Computed values

[DFT-r2SCAN] W diffusion along the Σ7 (0001) twist grain boundary in hcp Ru (remark: this method missed its lab check): migration barrier of the pair of substitutional W and a vacancy on Ru sites (along [3-1-20]) = 1.67 eV, migration barrier of the pair of substitutional W and a vacancy on Ru sites (along [-15-40]) = 1.67 eV